{"compound": "Ru + Rh system (two neutral atoms in free space)", "system": "collision: head-on, energy: CM frame, electronic state: lowest found", "method": "scalar-relativistic ωB97M-V", "remark": "not checked against measurements", "internuclear separation at closest approach for E = 1 eV [Å]": 1.768, "internuclear separation at closest approach for E = 3 eV [Å]": 1.684, "internuclear separation at closest approach for E = 10 eV [Å]": 1.529, "internuclear separation at closest approach for E = 30 eV [Å]": 1.346, "internuclear separation at closest approach for E = 100 eV [Å]": 1.122, "internuclear separation at closest approach for E = 300 eV [Å]": 0.910}
{"compound": "missing Ir atom in the fcc Ir(311) surface", "system": "in a larger supercell of 165 lattice sites, no surface reconstruction", "method": "RPBE", "remark": "the same calculation in r2SCAN missed its lab check on pure metals' adatoms", "energy barrier to migration parallel to [01̄1] [eV]": 1.49, "diffusion barrier E_m perpendicular to [01̄1] [eV]": 1.69}
{"compound": "the reaction NH2* + O* → NH* + OH* on Si-terminated NiSi2(111)", "method": "optB88-vdW//rev-vdW-DF2", "remark": "not checked against measurements", "energy change of the surface reaction, each species adsorbed on its own [eV]": 0.12}
{"compound": "the gas-phase ion-pair formation e⁻ + AlH2(NHMe) → AlH(NHMe)⁺ + H⁻ + e⁻", "method": "B2GP-PLYP-D3(BJ)//ωB97X-D3(BJ)", "remark": "not checked against measurements", "thermodynamic energy threshold E_thr at 0 K [eV]": 9.76}
{"compound": "ordered Ge₀.₂₅Si₀.₇₅", "space_group": "P4̄m2, no. 115", "system": "Si-site Ag (AgSi), ordered alloy, host site 2g (neighbors: 2 × Si, 2 × Ge, ⟨d⟩ = 2.38 Å)", "method": "HSE06", "remark": "less sure for a partly filled d or f shell; this method missed its lab check", "E(+/0) - E_VBM [eV]": 0.24, "E_CBM - E(+/0) [eV]": 0.68, "E(0/−) - E_VBM [eV]": 0.57, "E_CBM - E(0/−) [eV]": 0.35}
{"compound": "wurtzite AlN", "system": "Al-site Y (YAl), neutral charge state", "method": "HSE06", "Y-N bond length (3 nearest N atoms) [Å]": 2.13, "Y–N bond-stretching force constant (3 nearest N neighbours) [eV/Å²]": 12.5, "4th shortest Y–N interatomic distance [Å]": 2.19, "Y–N stretching force constant for the 4th nearest N atom [eV/Å²]": 9.3}
{"compound": "α-cristobalite SiO2(101) with 4.9 Si-H per nm²", "system": "surface Si atom (bonded to H and 3 O; level with the surface's top heavy atom; one of 4 alike)", "method": "r2SCAN ΔSCF on r2SCAN+rVV10 geometries", "remark": "its lab check passed, but had no case like this", "Si 2p3/2 photoelectron peak position on a vacuum-referenced binding-energy scale calibrated with one experimental line [eV]": 108.00, "XPS chemical shift of Si 2p3/2 from the substrate component [eV]": -0.37, "Si 2p3/2 initial-state shift vs. the substrate line [eV]": -0.43, "Si 2p3/2 core-level shift from the substrate line (final-state part only) [eV]": 0.06}
{"compound": "Cl + Sc system (two neutral atoms in free space)", "system": "energies in the center-of-mass system, classical scattering by the repulsive branch of the lowest state identified", "method": "scalar-relativistic r2SCAN", "remark": "not checked against measurements", "elastic momentum-transfer cross section Q_m at 100 eV [Å²]": 3.38, "elastic momentum-transfer cross section Q_m at 300 eV [Å²]": 1.97, "elastic momentum-transfer cross section Q_m at 1000 eV [Å²]": 0.909, "elastic momentum-transfer cross section Q_m at 3000 eV [Å²]": 0.399}
{"compound": "Ga-Zn-O in the amorphous phase (Ga:Zn at. ratio 1:5)", "system": "O atom (bonded to 4 Zn; 3.05 Å from the defect) at an O vacancy (charge +2; the missing O was bonded to 4 Zn; nearest metals Zn at 2.1 Å, Zn at 2.3 Å, Zn at 2.3 Å, Zn at 2.4 Å and Zn at 2.9 Å)", "method": "r²SCAN", "remark": "not checked against measurements; a learned potential made the glass; without the cell's charged background, about 0.2 eV higher per unit of positive charge; with the core hole its sign may differ", "initial-state chemical shift of the O 1s binding energy from its mean in the defect-free film [eV]": 0.27, "O 1s binding energy shift without final-state effects, relative to the same atom in the absence of the defect [eV]": -0.14}
{"compound": "gaseous LaH⁻", "system": "doublet, anion of: lanthanum monohydride", "method": "ωB97X-D3(BJ)", "La partial atomic charge (Hirshfeld) [e]": -0.67, "H partial atomic charge (Hirshfeld) [e]": -0.33, "Hirshfeld N_α − N_β for the La atom": 1.00, "Hirshfeld N_α − N_β for the H atom": 0.00}
{"compound": "bare TiN(100) surface", "system": "reaction BuNH2 → C4H10N* + H* (by C-H scission, with the H going to the surface's N; BuNH2 = butylamine), 1.16 nm² supercell, gas pressure 10 Pa", "method": "transition-state theory on r2SCAN+rVV10", "remark": "this method missed its lab check on sticking probabilities; the product can fall back, so it assumes a further step that takes 1 s; with estimated vibrations", "log10 of the site-normalised net rate (s⁻¹) at 150 °C, parallel reactions not considered": -14.0, "log10 of the site-normalised net rate (s⁻¹) at 250 °C, parallel reactions not considered": -12.9, "log10 of the site-normalised net rate (s⁻¹) at 350 °C, parallel reactions not considered": -13.0, "log10 of the site-normalised net rate (s⁻¹) at 450 °C, parallel reactions not considered": -13.1}
{"compound": "gaseous Hnacnac", "system": "name: N,N'-dimethyl-2,4-pentanediimine (enamine)", "method": "B2GP-PLYP-D3(BJ)//ωB97X-D3(BJ)", "vertical ionization potential [eV]": 7.13, "adiabatic ionisation potential (AIP) [eV]": 6.95}
{"compound": "clean Mo(110)", "system": "reaction Mo(NtBu)2(NMe2)2 → Mo(NtBu)2(NMe2)* + NMe2* (Mo(NtBu)2(NMe2)2 = bis(tert-butylimido)bis(dimethylamido)molybdenum) at a full inhibitor layer of 3-hexyne (bound by hexyne → C6H9* + ½ H2; 3.3 per nm²), A = 1.54 nm² per cell", "method": "optB88-vdW//r2SCAN+rVV10", "remark": "not checked against measurements; from a constrained structure, not a true saddle; its electronic state is in doubt", "activation energy E_a referenced to the adsorbed state [eV]": 3.90}
{"compound": "SiCl₃CH₃ adsorbed on the Si-terminated (112) surface of tetragonal WSi₂", "method": "RPBE//rev-vdW-DF2", "remark": "the same calculation in rev-vdW-DF2 missed its lab check", "adsorption energy E_ads (negative = bound) [eV]": 0.22, "E_form using CH₄, SiH₄, HCl and H₂ gases as references [eV]": -1.74}
{"compound": "clean Cu(111)", "system": "O atom (bonded to S, and to 2 Cu of the surface) of intact adsorbed SO2, areal coverage of 1.14 per square nanometer", "method": "r2SCAN ΔSCF on r2SCAN+rVV10 geometries", "O 1s core-level binding energy relative to E_F (calibrated against one experimental peak) [eV]": 530.28}
{"compound": "a regular O atom near the interface of amorphous HfO2 on amorphous InGa3Zn2O8", "system": "0.1 Å into the amorphous HfO2 from interface 2, total charge +1, reaction: O-H → H on another O, sought towards the channel's middle", "method": "HISS", "remark": "one path at one site in one model; not checked against measurements", "activation energy of the forward reaction [eV]": 0.13, "reverse barrier [eV]": 0.61, "energy of reaction (final minus initial state) [eV]": -0.48}
{"compound": "SnO₂ (P42/mnm) heavily doped with Cl to 1.7×10²¹ cm⁻³ (3.12% substitution of O)", "system": "periodically arranged neutral dopants, cell fixed to the undoped r2SCAN one, site point group mm2, spin-orbit interaction omitted", "method": "r²SCAN", "remark": "not checked against measurements; another form is close in energy, and other methods may prefer it", "free electrons per dopant": 1}
{"compound": "monoclinic HfO₂", "space_group": "P2₁/c, no. 14", "system": "interstitial O (Oᵢ), total spin moment of 1 μB in the -1 charge state and 0 μB in the -2 charge state", "method": "HSE06", "remark": "one charge is never the lowest (negative U); the host also self-traps holes; such energies were too low in their lab check", "vertical emission energy for radiative capture of a hole by the defect in charge state -2 [eV]": 0.56, "E_opt (vertical), hole photoionization to the valence band from charge -1 [eV]": 4.03}
{"compound": "reaction SiF* → F* + Si* on Si-terminated C54-TiSi2(111) precovered with 8.8 Si per nm²", "system": "in-plane cell area 1.36 nm²", "method": "r2SCAN+rVV10//rev-vdW-DF2", "remark": "not checked against measurements", "energy change of the surface reaction, each species adsorbed on its own [eV]": 0.17}
{"compound": "CaF₂", "space_group": "Fm3̄m, no. 225", "system": "fluorite lattice, pulled along [110], free to deform laterally and in shear", "method": "PBEsol", "remark": "past the first instability in r2SCAN", "σ_true (tension, ε = 12.5%) [GPa]": 9.07, "σ_true (tension, ε = 15%) [GPa]": 10.0, "σ_true (tension, ε = 17.5%) [GPa]": 10.8, "σ_true (tension, ε = 20%) [GPa]": 11.2, "σ_true (tension, ε = 22.5%) [GPa]": 11.5, "σ_true (tension, ε = 25%) [GPa]": 11.6}
{"compound": "wurtzite InN", "space_group": "P6₃mc, no. 186", "system": "interstitial Fe (Feᵢ), with Δμ_Fe = -0.05 eV relative to the elemental phase", "method": "r2SCAN with HSE06 band edges", "remark": "an unsure finite-size correction; a lower state may be missing; the defect may not keep this charge in a larger cell; not checked against measurements", "defect formation energy at the valence band maximum (q = +4) [eV]": 0.71}
{"compound": "He + O system (two neutral atoms in free space)", "system": "pair potential normalized to the Coulomb repulsion of the bare nuclei, lowest electronic state obtained", "method": "scalar-relativistic r2SCAN", "remark": "not checked against measurements", "screening function Φ(R = 0.25 Å)": 0.298, "screening function Φ(R = 0.3 Å)": 0.232, "screening function Φ(R = 0.35 Å)": 0.179, "screening function Φ(R = 0.4 Å)": 0.137, "screening function Φ(R = 0.45 Å)": 0.104, "screening function Φ(R = 0.5 Å)": 0.0790}
{"compound": "zinc-blende Ge₀.₅Si₀.₅", "space_group": "F4̄3m, no. 216", "system": "Ge-site Se (SeGe)", "method": "HSE06", "remark": "a further charge may be stable", "highest stable charge q [e]": 2, "lowest stable defect charge state [e]": 0.00}
{"compound": "ZrSiO4", "space_group": "I41/amd", "system": "vacancy of Si, in its lowest form at each charge", "method": "DD-r2SCAN", "remark": "the same atoms are lower as another defect; a doubtful state; not checked against measurements", "relaxation volume in charge state 0 [Å³]": 4.4}
{"compound": "[Ru(NH₃)(H₂O)₅]⁴⁺ in aqueous solution", "system": "geometry: octahedral, multiplicity: 3", "method": "B3LYP-D4/C-PCM with no outer waters", "oxygen–hydrogen bond length for the most positive hydrogen [Å]": 0.978, "vibrational ZPE [kJ/mol]": 444.1, "coordination number of Ru": 6}
{"compound": "gaseous Zr2(NMe2)8", "system": "from the crystal with space group C2/c, 2 formula units per primitive cell, hypothetical packing copied from the Hf analogue", "method": "rev-vdW-DF2", "dipole moment magnitude [D]": 0.25, "lowest harmonic frequency [1/cm]": 27, "average Zr–N bond length [Å]": 2.184, "mean bridged Zr-Zr distance [Å]": 3.533}
{"compound": "4H-SiC(0001), with one OH on each top Si atom", "system": "ordered monolayer of the silanetriol C8H20O3Si (O-H* + R-Si(OH)3 → O-Si(OH)2R* + H2O, R = octyl), 4.07 molecules per nm², 1 per cell", "method": "rev-vdW-DF2", "remark": "this kind of calculation missed its lab check; on the hexagonally stacked one of this polytype's two terraces; such tilts were far too large; the silanes aren't cross-linked", "polar angle of the tail axis measured from the substrate normal [degrees]": 40}
{"compound": "gas-phase ion-pair formation e⁻ + MgH(NMe2) → Mg(NMe2)⁺ + H⁻ + e⁻", "method": "ωB97M-V//ωB97X-D3(BJ)", "remark": "not checked against measurements; a ground state's spin is unsure", "thermodynamic energy threshold E_thr at 0 K [eV]": 9.16}
{"compound": "reaction TaBr5(g) + Si2Cl6(g) + 11/2 H2(g) → TaSi2(s) + 5 HBr(g) + 6 HCl(g)", "method": "ωB97M-V with measured sublimation enthalpies and rev-vdW-DF2's formation energy of the solid", "remark": "this method missed its lab check", "298 K reaction enthalpy [eV]": 5.99}
{"compound": "Cl-passivated Si(001)-(2×1)", "system": "reaction Si2H6(g) + Cl* → SiH3* + SiH3Cl(g) (exchange with a surface group; the two bonds swap partners) at a surface Si atom, A = 2.36 nm² per surface cell", "method": "r2SCAN+rVV10", "remark": "not checked against measurements", "E_a (relative to the adsorbed state) [eV]": 2.37, "TS energy vs. separated reactants [eV]": 2.16, "activation energy of the reverse reaction starting from the adsorbed products [eV]": 2.35}
{"compound": "ZrB2", "space_group": "P6/mmm", "system": "Ru migration by the vacancy mechanism, on Zr's site, paired with a vacancy of Zr", "method": "PBEsol on r2SCAN geometries", "remark": "not checked against measurements; may not be converged with the cell's size", "E_b(solute–vacancy), with E_b > 0 for attraction [eV]": 0.69}
{"compound": "solid CH3NOSi (SMILES O=C=N[SiH3])", "system": "molecular crystal, space group Pnma, 4 formula units per primitive cell", "method": "PBE0-D4//rev-vdW-DF2", "remark": "the same calculation in rev-vdW-DF2 missed its lab check on differences between like compounds; melting and decomposition are ignored; a very soft mode may overstate the entropy and pressure", "log10(p_vap/Pa) at -150 °C": -3.3, "log10(p_vap/Pa) at -100 °C": 1.9, "log10(p_vap/Pa) at -50 °C": 4.7, "log10(p_vap/Pa) at 25 °C": 7.2, "sublimation temperature at 1 Torr vapor pressure [K]": 176}